{"compound": "MgZn3O4", "space_group": "Cm", "method": "r2SCAN", "remark": "no self-trapped carrier was found", "self-trapping energy EST of a hole [eV]": 0.00}